Computed values

With DFT (r2SCAN), we obtain for SrMg2InGa (I4mm) an average volume per atom of 26.0 Å^3/atom. With DFT (r2SCAN), we obtain for Lu3CmS6 (P21/m) a magnitude of the Cm spin magnetic moment with spin-orbit coupling of 6.57 Bohr magnetons.